Calculated properties

Formula & System & Theory & Remark & ³³S NQCC [MHz] \\
\hline
m-HfO2 & carbon on the oxygen site complexed with sulfur on the oxygen site, charge -1, spin 1/2, on the O site with 4 Hf at a mean 2.20 Å and the O site with 3 Hf at a mean 2.08 Å, about C1 symmetry, nucleus: S with 4 Hf at 2.37 to 3.02 Å, 1 C at 2.39 Å and 1 O at 2.70 Å, part of the defect, 2.39 Å from the atom with the most spin & PBEsol on HSE06 geometries & this charge is never the stable one; the sign means little, as η is near 1 & 12.6 \\